When the Mo(CH3)I3* fragmentation step giving MoI3* + CH3* on an Mo(110) slab is calculated with harmonic transition-state theory on RPBE//rev-vdW-DF2 (remark: a bond is so stretched that an adsorbate may be little more than its pieces; DFT didn't follow the whole path; the saddle is mainly another motion than the bond's breaking; further bonds break past the saddle), the base-10 logarithm of the per-site reverse rate constant in s⁻¹ at 300 °C and unit coverages is 2.9.

When the reaction SiI* → I* + Si* on Si-terminated hexagonal MoSi2(10-11) is calculated with harmonic transition-state theory on r²SCAN+rVV10//rev-vdW-DF2 (remark: the same calculation in rev-vdW-DF2 missed its lab check on barriers; the surface itself rearranges; the barrier may be too low, as DFT didn't follow the whole path), the base-10 logarithm of the per-site reverse rate constant in s⁻¹ at 300 °C and unit coverages is 4.3.

When the reaction RuO(cymene)* → Ru(cymene)* + O* on Ru(10-15) (cymene: p-cymene) is calculated with harmonic transition-state theory on optB88-vdW//rev-vdW-DF2 (remark: the same calculation in rev-vdW-DF2 missed its lab check on barriers; the barrier may be far too high, as the path may not begin at the reactant's lowest pose), the base-10 logarithm of the per-site reverse rate constant in s⁻¹ at 300 °C and unit coverages is 3.9.